Within DFT-PBE, chromium(II) hydride (I4/mmm, no. 139) is found to have a density of states within about 0.4 eV of the Fermi energy of 0.457 states/eV per atom and a largest local magnetic moment (spin contribution) of 1.551 Bohr magnetons.

Within rSCAN, Zr3NbO8 (R-3m) (remark: doubtful) is found to have a density of states within about 0.4 eV of the Fermi energy of 0.318 states/eV per atom.

Within DFT-PBEsol, ZrVTi$_2$Ge$_2$Si$_6$ (C2, no. 5) (remark: doubtful: the average over energy may be far from the value at the Fermi level itself, and can even change the other way) is found to have a density of states within about 0.4 eV of the Fermi energy of 0.309 states/eV per atom.

Within DFT (LDA), Mg$_3$Ru$_2$ (P4$_1$32, no. 213) is found to have a density of states within about 0.4 eV of the Fermi energy of 0.519 states/eV per atom.

HfZr$_2$N$_3$ (C2/m, no. 12) was studied in DFT-PBE, where its density of states within about 0.4 eV of the Fermi energy equals 0.294 states/eV per atom.

Cr$_2$WHfN$_4$ (P3m1, no. 156) was studied in DFT (r2SCAN) (remark: doubtful), where its density of states within about 0.4 eV of the Fermi energy equals 0.517 states/eV per atom.

Within DFT (LDA), vanadium(IV) selenide (P$\bar{3}$m1, no. 164) (+1.5% biaxial strain in the (0001) plane) is found to have a density of states within about 0.4 eV of the Fermi energy of 0.678 states/eV per atom and a largest local magnetic moment (spin contribution) of 0.485 Bohr magnetons.

Within DFT-PBE, ordered Nb$_{0.5}$Ta$_{0.5}$VO$_4$ (Pm, no. 6) (+1.5% biaxial strain in the (001) plane, other dimensions held) is found to have a density of states within about 0.4 eV of the Fermi energy of 0.389 states/eV per atom, a degree of spin polarisation around E$_F$ of 77.53 %, a largest local magnetic moment (spin contribution) of 1.823 Bohr magnetons, a strain energy E$_s$ of 5.913 meV atom⁻¹ and a mean in-plane stress (negative in compression) of 5.757 GPa.

Within r2SCAN+rVV10, AlGaNAs (P1, no. 1) is found to have a density of states within about 0.4 eV of the Fermi energy of 0.104 states/eV per atom.

ordered Pt$_2$Ge$_{0.75}$Si$_{0.25}$ (P$\bar{6}$m2, no. 187) was studied in DFT (LDA), where its density of states within about 0.4 eV of the Fermi energy equals 0.445 states/eV per atom.

Within DFT-PBE, In$_3$Al$_2$GaSb$_3$As$_3$ (Cm, no. 8) is found to have a density of states within about 0.4 eV of the Fermi energy of 0.086 states/eV per atom.

Within DFT-PBEsol, CoMnSSe (R3m, no. 160) is found to have a density of states within about 0.4 eV of the Fermi energy of 0.669 states/eV per atom, a degree of spin polarisation around E$_F$ of -15.52 % and a largest local magnetic moment (spin contribution) of 3.426 Bohr magnetons.

güggenite (MgCu$_2$O$_3$) (-3% biaxial strain in the (001) plane) was studied in DFT-PBEsol, where its density of states within about 0.4 eV of the Fermi energy equals 0.344 states/eV per atom, its strain energy E$_s$ equals 15.32 meV atom⁻¹ and its mean in-plane stress (negative in compression) equals -8.128 GPa.

Within DFT-PBEsol, WCr$_3$O$_8$ (Cmmm, no. 65) (+0.8% biaxial strain in the (001) plane) is found to have a density of states within about 0.4 eV of the Fermi energy of 0.293 states/eV per atom, a degree of spin polarisation around E$_F$ of 68.98 %, a largest local magnetic moment (spin contribution) of 2.490 Bohr magnetons, a strain energy E$_s$ of 1.404 meV atom⁻¹ and a mean in-plane stress (negative in compression) of 3.178 GPa.

Within WC, Hf3NbO8 (Amm2) (+2.25% biaxial strain in the (001) plane) (remark: doubtful) is found to have a density of states within about 0.4 eV of the Fermi energy of 0.305 states/eV per atom.

Within DFT-PBEsol, SnPbGe$_2$P$_2$As$_2$ (Cm, no. 8) is found to have a density of states within about 0.4 eV of the Fermi energy of 0.335 states/eV per atom.

Within PBE+D3(BJ), Hf3V2S10 (P-3m1) (remark: doubtful) is found to have a density of states within about 0.4 eV of the Fermi energy of 0.341 states/eV per atom and a largest local magnetic moment (spin contribution) of 1.105 Bohr magnetons.

Within DFT-PBEsol, RuCo$_3$Si$_8$ (C2/m, no. 12) is found to have a density of states within about 0.4 eV of the Fermi energy of 0.426 states/eV per atom.

Within DFT-PBEsol, Ni7Ge2Si2 (P3m1) is found to have a density of states within about 0.4 eV of the Fermi energy of 0.512 states/eV per atom.

Within DFT (r2SCAN), ZrWMo4N6 (P3m1) (-1.5% uniaxial strain along [1-100]) is found to have a density of states within about 0.4 eV of the Fermi energy of 0.407 states/eV per atom, a strain energy E$_s$ of 3.551 meV atom⁻¹ and a stress along the uniaxial loading direction (positive for tension) of -7.103 GPa.

GeGa$_3$SbS$_7$ (P3m1, no. 156) was studied in rVV10, where its density of states within about 0.4 eV of the Fermi energy equals 0.107 states/eV per atom.

Within DFT-PBEsol, AgH$_2$N (I$\bar{4}$, no. 82) (at 2 GPa) is found to have a density of states within about 0.4 eV of the Fermi energy of 0.037 states/eV per atom.

La$_4$BiSb (Cmcm, no. 63) was studied in AM05, where its density of states within about 0.4 eV of the Fermi energy equals 1.186 states/eV per atom.

Ga$_2$NAs (Cm, no. 8) (on the lattice of Ga2NP) was studied in DFT (LDA), where its density of states within about 0.4 eV of the Fermi energy equals 0.053 states/eV per atom.

PtFe (R$\bar{3}$m, no. 166) (-1% biaxial strain in the (0001) plane) was studied in DFT (r2SCAN) (remark: not the ground state), where its density of states within about 0.4 eV of the Fermi energy equals 0.838 states/eV per atom and its largest local magnetic moment (spin contribution) equals 2.987 Bohr magnetons. Experiment gives unstrained PtFe (chemically ordered) an ordered moment of 2.8 μB (for Fe, neutron diffraction).

ReMo3S8 (Pmm2, No. 25) (under biaxial strain of +1.6% in the (010) plane, other dimensions fixed) was studied in DFT (LDA), where its density of states within about 0.4 eV of the Fermi energy equals 0.339 states/eV per atom.

Within DFT (LDA), SnMoSe$_4$ (P$\bar{3}$m1, no. 164) (at 2 GPa) is found to have a density of states within about 0.4 eV of the Fermi energy of 0.297 states/eV per atom.

Within DFT-PBE, metallic rhodium is found to have a density of states within about 0.4 eV of the Fermi energy of 1.456 states/eV per atom.

Within DFT (LDA), HfNbV$_2$S$_8$ (P2/m, no. 10) (remark: doubtful: the average over energy may be far from the value at the Fermi level itself, and can even change the other way) is found to have a density of states within about 0.4 eV of the Fermi energy of 0.617 states/eV per atom.

V$_3$Se$_4$ (C2/m, no. 12) (spins ferromagnetic) was studied in LAK, where its density of states within about 0.4 eV of the Fermi energy equals 0.388 states/eV per atom, its degree of spin polarisation around E$_F$ equals 34.14 % and its largest local magnetic moment (spin contribution) equals 1.995 Bohr magnetons.

Within DFT-PBE, TiTaNbN3 (C2) is found to have a density of states within about 0.4 eV of the Fermi energy of 0.416 states/eV per atom.

Within DFT-PBEsol, Ta$_3$VW$_2$N$_6$ (Pmm2, no. 25) (+1.5% biaxial strain in the (001) plane) is found to have a density of states within about 0.4 eV of the Fermi energy of 0.350 states/eV per atom, a strain energy E$_s$ of 11.27 meV atom⁻¹ and a mean in-plane stress (negative in compression) of 11.80 GPa.